DFT results

- decomposition of CH3CH2I* to C2H5* + I* on the (110) surface of molybdenum precovered with ethylbenzene at 1.7 molecules per square nanometer, 1.75 nm² cell, PhEt: ethylbenzene: harmonic transition-state theory on r2SCAN+rVV10//rev-vdW-DF2 (remark: the same calculation in rev-vdW-DF2 missed its lab check on clean surfaces' barriers; a structure isn't fully relaxed; the search may have missed a lower arrangement of the layer; any barrier to entering the layer is left out) decadic logarithm of the reactive sticking coefficient at 300 °C in the absence of blocking by the layer 0.0
- shorted MIM structure of (001)-oriented P4mm PbZr0.5Ti0.5O3 with (101)-oriented, oxygen-terminated IrO2 plates, 11 cation planes thick, ending in PbO, ordered alloy, rutile IrO2 strained to fit the film, single domain, at the interface that the polarization points toward: r2SCAN+rVV10 (remark: not checked against measurements; the electrode is strained by up to 5.9%; an interface reacted) Pb(film)–Ir(electrode) contacts per unit interface area 7.3 per nm², d_min(Pb_film–Ir_electrode) 2.74 angstrom, mean contact distance between the film's lead and the electrode's iridium atoms 3.08 angstrom
- B at the Σ17 (410)[001] symmetric tilt grain boundary in fcc Cu, interstitial, 3.79 solute atoms per nm²: r2SCAN + Landauer transport (remark: this method missed its lab check on pure metals' clean boundaries; may not be converged) solute-induced increase in specific grain boundary resistance 0.179 fΩ m², areal resistance 0.308 fΩ m², average electron reflection coefficient 25.9 %, Landauer conductance per unit cross-sectional area 0.8414 ×10¹⁵ S/m²
- Si_2O≡Si dangling bond near the Si(001)/HfO2 interface, 0.4 Å into the Si from interface 1, the upper (001) face of Si against HfO2, total charge +1, reaction: Si-H → bare Si + H in a nearby bond: HISS + transition-state theory with a kT/h prefactor (remark: one path at one site in one model; the same calculation in HSE06 missed its lab check) base-10 logarithm of the reverse rate constant (s⁻¹) including zero-point energy at 125 °C 0.5, base-10 logarithm of the reverse rate constant (s⁻¹) including zero-point energy at 400 °C 5.8
- 4H-carborundum, boron-fluorine pair (B_Si–F_C), 4H polytype, charge +1, spin 1/2, on the hexagonal site of Si and the quasi-cubic site of C, about C1 symmetry, nucleus: B with 3 C at 1.63 to 1.64 Å, part of the defect, 3.68 Å from the atom with the most spin: r2SCAN on HSE06 geometries (remark: this charge is never the stable one) ¹¹B nuclear quadrupole coupling eQV_zz/h 4.01 MHz, site spin magnetisation (Voronoi-cell integration) 0.050 electrons
- sellaite (magnesium difluoride), interstitial tungsten (W_i): DD-RSH-CAM (remark: a lower state may be missing; spin-orbit coupling matters here, and is left out; less sure for a partly filled d or f shell; the carriers may be the host's own; a charge may not be stable; the host's gap may be too wide; this method missed its lab check) E(4+/5+) - E_VBM 4.57 eV, E_CBM - E(4+/5+) 9.65 eV
- amorphous In-Ga oxide (In:Ga = 3:1), H atom (neighbours Ga at 1.56 Å (which has 3 O), In at 2.30 Å (5 O); nearest O at 2.67 and 2.69 Å) at an O vacancy holding one H (charge -1; as H on metal; the missing O was bonded to 2 In and 2 Ga; nearest metals Ga at 1.8 Å, In at 2.3 Å, In at 2.6 Å, Ga at 3.4 Å and Ga at 3.5 Å): LAK on r2SCAN geometries (remark: such values missed their lab check, which had only other elements; a learned potential made the glass; the structure isn't a minimum in HSE06; it may ionize in a larger cell; metals trap two of the electrons, and in HSE06 such forms are almost never as stable as charge +1; includes a lasting rearrangement of the glass) ²H QCC (C_Q) 0.084 MHz, electric field gradient asymmetry parameter 0.16
- β2(2×4) InAs (001) slab with an otherwise bare surface, reaction H2(g) + Cl* → H* + HCl(g) (exchange with a surface group; the molecule's H atom bonds to the surface group's Cl atom, and the rest of the molecule stays on the surface) at a surface In atom at the trench's edge, a neighbouring As bears H, 2.96 nm² cell: rev-vdW-DF2//r2SCAN+rVV10 (remark: not checked against measurements) E_ads before reaction (negative = bound) -0.07 eV, energy of reaction between isolated reactants and isolated products 1.22 eV, reaction energy from separated reactants to adsorbed products, before desorption 0.93 eV, desorption energy of the gas-phase product 0.28 eV
- amorphous In-Zn mixed oxide with a molar In-to-Zn ratio of 5:1, In atom (bonded to 5 O; to 6 O without the defect; 4.00 Å from the defect) at interstitial H (charge -1; as a hydroxyl; nearest metals Zn at 2.2 Å, In at 2.4 Å, In at 2.5 Å, In at 2.7 Å and In at 3.1 Å): LAK on r2SCAN geometries (remark: such values missed their lab check, which had only other elements; a learned potential made the glass; the structure isn't a minimum in HSE06; it may ionize in a larger cell; metals trap two of the electrons, and in HSE06 such forms are almost never as stable as charge +1; includes a lasting rearrangement of the glass) indium-115 quadrupolar coupling C_Q 118 MHz
- non-crystalline In–Ga–Zn oxide with [In]:[Ga]:[Zn] = 3:1:1, In atom (neighbours O at 2.04, 2.05, 2.09, 2.10 and 2.45 Å; nearest metal Ga at 2.92 Å; 2.27 Å from the defect) at an O vacancy (charge +2; the missing O was bonded to 2 In and 1 Ga; nearest metals Ga at 1.7 Å, In at 2.1 Å, In at 2.3 Å, In at 3.2 Å and Ga at 3.3 Å): r2SCAN ΔSCF (remark: not checked against measurements; a learned potential made the glass; without the cell's charged background, about 0.2 eV higher per unit of positive charge) ΔBE(In 3d) relative to the In mean in the defect-free film 0.36 eV
- bare anatase TiO2 (001) slab, etch step HCl(g) → Cl (on 1 Ti) + H (on 1 O), with the surface's Ti-O parted (HCl splitting its H-Cl bond, starting over Ti and O), 1.28 nm² cell: HSE06-D3(BJ)//r2SCAN+rVV10 (remark: not checked against measurements; the surface is metastable, as it has a lower form) E(product) − E(separated reactants) -2.41 eV
- Si3H8* → SiH3SiH2SiH2* + H* on Ni/Si-terminated NiSi(111) with 1.9 (EtCp) per nm² already adsorbed, 1.54 nm² cell: r2SCAN+rVV10//rev-vdW-DF2 (remark: the same calculation in rev-vdW-DF2 missed its lab check on clean surfaces' barriers; a lower path, on which other bonds change too, may exist) barrier height from the adsorbed reactant to the transition state 0.64 eV, activation energy of the reverse reaction from the separately adsorbed products 1.86 eV, transition-state level on the energy profile, with the gas-phase reactant as zero -0.15 eV
- diffusion of the pair of substitutional P and a vacancy on Ru sites along the Σ9 (221)[1-10] symmetric tilt grain boundary in CsCl-type RuAl: r2SCAN (remark: not checked against measurements; the defect's lowest form includes an antisite, and might come apart; a path might leave an antisite behind) ΔEm ([1-10]) 2.17 eV, ΔEm ([11-4]) 3.05 eV, lowest-direction migration energy relative to bulk -0.30 eV, migration barrier in the easiest direction minus the bulk's, plus the segregation energy -2.96 eV
- wurtzite GaN in P63mc, As on N's site next to Be on Ga's site, charge -1, atom: Ga with 3 N at 1.94 to 1.95 Å and 1 As at 2.26 Å, 2.3 Å from the defect: r2SCAN ground-state Bader charge of Ga 1.37 e, defect-induced change in the Bader charge on gallium -0.24 e
- •Si≡N3 defect near the interface of Si3N4 on polar-face Al0.25Ga0.75N, 1.0 Å into the amorphous Si3N4 from interface 2, the N face, (000-1), of Al0.25Ga0.75N against Si3N4, total charge 0, reaction: Si-H + HF → Si-F + H2: HISS (remark: one path at one site in one model; not checked against measurements) forward reaction barrier 2.06 eV, reverse activation energy 1.96 eV, reaction energy, ΔE 0.10 eV
- elemental silicon, selenium-nickel pair (Se_Si–Ni_i), in its lowest form at each charge: HSE06 lowest principal elastic dipole moment at charge +2 and EF = Ev (positive sign: defect expands the lattice) 5.3 eV, second-largest principal value of the elastic dipole tensor Pij at q = +2 with the Fermi level at the valence band edge (positive sign for expansion) 5.9 eV, highest principal component of the elastic dipole tensor, P_max (charge state +2, Fermi level at the valence band maximum, positive for expansion of the host) 8.7 eV